DFT results

Task: estimate the r²SCAN result for mode I cleavage on (210) in Mo in Im-3m, No. 229 (remark: this method missed its lab check; r2SCAN probably overstates the clean faces' magnetism; leaves out plastic flow and lattice trapping).
Answer: lowest mode-I Griffith critical stress intensity KG among all crack-front directions 1.52 MPa m^0.5 and maximum Griffith mode-I fracture toughness over crack-front directions 1.56 MPa m^0.5